Calculations on Na2NbO4Tl [No. 121] (-3% biaxial strain in the (001) plane) with GAM (remark: without LO-TO splitting) yield a highest zone-center phonon frequency of 772 cm⁻¹. With AM05, we obtain for zirconium dialuminide [No. 191] (-4.5% uniaxial strain along [1-100]) (remark: without LO-TO splitting) a highest zone-center phonon frequency of 458 cm⁻¹.